Ge2 N4 Si1 (space group Cc) was studied in optB88-vdW, where its theoretical largest energy gap near the Fermi level equals 2.537 eV and its theoretical occupied-unoccupied gap equals 2.537 eV.